With PBEsol on HSE06 geometries, we obtain for F_{i}-O_{i} in 4H-carborundum (4H polytype, charge 0, spin 1/2, about Cs symmetry, nucleus: Si with 1 O at 1.75 Å, 1 F at 1.80 Å and 3 C at 1.89 Å, 2.72 Å from the atom with the most spin) (remark: this charge is never the stable one; the isotropic part lacks core polarization) an isotropic ²⁹Si hyperfine coupling a of -45.1 MHz and an axial ²⁹Si hyperfine coupling b (A∥ = a + 2b) of -4.54 MHz.
With r2SCAN+rVV10//rev-vdW-DF2, we obtain for the step in which adsorbed CH3OH and adsorbed F react to give adsorbed CH3O and adsorbed HF on Ir(211) (remark: not checked against measurements) a reaction energy (each species adsorbed separately) of 0.17 eV.
With DFT-HSE06, we obtain for Pd_{Si}-H_{i} in elemental silicon (Si) (total magnetic moment 0 μB for q = +1 and 1 μB for q = 0) (remark: the carrier changes its orbital on the way; such barriers missed their lab check, and real ones can be far lower) a Marcus capture barrier (electron capture at charge +1) of 0.69 eV.
With harmonic transition-state theory on rev-vdW-DF2, we obtain for the reaction CH4* → CH3* + H* on W(110) (remark: this method missed its lab check on barriers) a log10 of the forward rate constant in s⁻¹ (200 °C) of 4.7, a log10 of the forward rate constant in s⁻¹ (300 °C) of 5.8, a log10 of the forward rate constant in s⁻¹ (400 °C) of 6.5, a log10 of the backward rate constant in s⁻¹ (300 °C, per site at unit coverages) of 0.6 and a log10 of the reaction probability per collision from the gas (300 °C) of -5.6.
With r2SCAN+rVV10, we obtain for a substrate-free HfO2 film 5 cation layers thick, cut parallel to the (-111) plane of the monoclinic P21/c crystal (4 O replaced by 2 F apiece on each surface per 44 Å² cell) (remark: not checked against measurements) an effective coordination number in cation layer 1 (counted from the surface, mean of both faces) of 6.6, an effective coordination number in cation layer 2 (counted from the surface, mean of both faces) of 6.8 and an effective coordination number in cation layer 3 (counted from the surface, mean of both faces) of 6.7.
Calculations on a neutral Ne atom interacting with a neutral Kr atom in vacuum (lowest electronic state obtained, classical binary collision, repulsive part of the potential only, neon on krypton at rest, incident energy in the lab frame) with scalar-relativistic r2SCAN (remark: this method missed its lab check on noble gases' repulsion below 80 eV) yield a nuclear stopping cross section (at 124 eV) of 119 eV Å², a nuclear stopping cross section (at 372 eV) of 203 eV Å², a nuclear stopping cross section (at 1241 eV) of 331 eV Å² and a nuclear stopping cross section (at 3722 eV) of 445 eV Å².
Calculations on CCHCHCC(ads) → CHCC(ads) + CHC(ads) on Mo(110) with r2SCAN+rVV10//rev-vdW-DF2 (remark: not checked against measurements) yield a reaction energy (each species adsorbed separately) of -0.41 eV.
With LAK on r2SCAN geometries, we obtain for an O atom (of a hydroxyl; neighbours Zn at 1.94 Å (which has 3 O), Zn at 2.01 Å (4 O), Zn at 2.15 Å (4 O); H at 0.994 Å; 0.99 Å from the defect) at interstitial H (charge +1; as a hydroxyl; nearest metals Zn at 2.4 Å, Zn at 2.5 Å, Zn at 2.5 Å, Zn at 2.6 Å and Ga at 2.8 Å) in amorphous multicomponent oxide with In, Ga and Zn cations in a mole ratio of 1:3:6 (remark: such values missed their lab check; a learned potential made the glass) a quadrupole coupling C_Q of ¹⁷O of -4.71 MHz and a field-gradient asymmetry η of 0.72.
With DFT-r2SCAN, we obtain for a Sn_{Si} center in β-trisilicon tetranitride (total magnetic moment 1 μB for q = -1 and 0 μB for q = -2) (remark: one charge is never the lowest (negative U); it has rearranged away from the named sites; such values missed their lab check) a relaxation energy (charge -1, from the geometry of charge -2) of 1.12 eV and a relaxation energy (charge -2, from the geometry of charge -1) of 2.69 eV.
Calculations on a C_{i} center in sapphire (aluminium oxide) (charge state +4) with DFT-HSE06 yield a distance from C to O (the 3 nearest O) of 1.29 Å and a stretching force constant between C and O (the 3 nearest O) of 36.6 eV/Å².
With DD-PBE0 on r2SCAN geometries, we obtain for a single interstitial Ni atom in a-Al2O3 (q = 0, ensemble mean over amorphous models, lowest-energy site in each) (remark: not checked against measurements; a learned potential made the glass) a solution energy (against a free Ni atom) of -0.74 eV.
With B2GP-PLYP-D3(BJ)//ωB97X-D3(BJ), we obtain for the gas-phase dissociation CH2=C=O → CO + CH2 (parent molecule: ketene) (remark: not checked against measurements) a bond dissociation energy at 0 K of 3.38 eV.